atomic S on the β-Si₃N₄(0001) surface carrying 6.0 NH₂ and 6.0 NH per nm², areal density of adsorbates: 0.67 nm⁻²; r2SCAN+rVV10 (remark: at best metastable, as a reacted form is lower in r2SCAN+rVV10); shortest S(adsorbate)-N(surface) bond length 1.82 Å; N-H(surf)···S hydrogen bond length (shortest, H···S) 2.63 Å